Calculations on a cluster of 2 Bi atoms on the 2×1-reconstructed Si(100) surface with one H adsorbed on each dimer atom (non-reacted adsorption configuration) with r2SCAN+rVV10 (remark: this method missed its lab check) yield an energy of the heaped or upright form less the flat-lying form of -0.02 eV.
With PBEsol (partly with r2SCAN force constants) + T-matrix and Boltzmann transport, we obtain for a substitutional Zr impurity at the Ga site in GaInZnO4 (R3m) (ordered model, q = +1, n_def = 1×10²⁰ cm⁻³, without phonon-carrier scattering) (remark: the same calculation in r2SCAN missed its lab check on dopants that give free carriers; the defect's scattering is probably a little low; the real, disordered material conducts heat much less well) an avg. phonon-defect scattering rate (ΔIFC only, f = 0.5 THz) of 0.0050 ns⁻¹, an avg. phonon-defect scattering rate (ΔIFC only, f = 1 THz) of 0.079 ns⁻¹, an avg. phonon-defect scattering rate (ΔIFC only, f = 1.5 THz) of 0.41 ns⁻¹, an avg. phonon-defect scattering rate (ΔIFC only, f = 2 THz) of 1.6 ns⁻¹, an avg. phonon-defect scattering rate (ΔIFC only, f = 3 THz) of 27 ns⁻¹ and an avg. phonon-defect scattering rate (ΔIFC only, f = 4 THz) of 36 ns⁻¹.